{"compound": "Fe5Pt", "space_group": "No. 65", "method": "HSE06 hybrid DFT", "energy of formation [eV/atom]": -0.3}
{"compound": "Sn4ZrS5Se5", "space_group": "P3m1", "method": "r²SCAN+D3(BJ)", "energy of formation [eV/atom]": -0.8}
{"compound": "Cd4Hg2Se2TeS3", "space_group": "C2", "method": "DFT (PBEsol)", "energy of formation [eV/atom]": -0.4}
{"compound": "CsSrGaCl6", "space_group": "No. 149", "method": "PBEsol+D3(BJ)", "energy of formation [eV/atom]": -1.9}
{"compound": "MgNiPd2", "space_group": "No. 123", "method": "PET-OMat-S (machine-learned potential)", "energy of formation [eV/atom]": -0.4}
{"compound": "MgHg5ZnTe7", "space_group": "No. 160", "method": "PBEsol+D3", "remark": "doubtful: it includes the strain energy of another functional's geometry", "energy of formation [eV/atom]": -0.2}
{"compound": "GeSnC3", "space_group": "No. 166", "method": "r²SCAN+rVV10", "energy of formation [eV/atom]": 0.9}
{"compound": "YAgS2", "space_group": "No. 10", "method": "AM05", "energy of formation [eV/atom]": -1.3}